DFT results

gaseous GeHMe2Cl⁺, doublet, cation of: chlorodimethylgermane
functional: ωB97X-D3(BJ)
maximum C–Ge–Cl valence angle: 116 degrees
C-Ge-H bond angle (min.): 97 degrees
maximum C–Ge–H valence angle: 125 degrees
angle between the Ge–Cl and Ge–H bonds: 113 degrees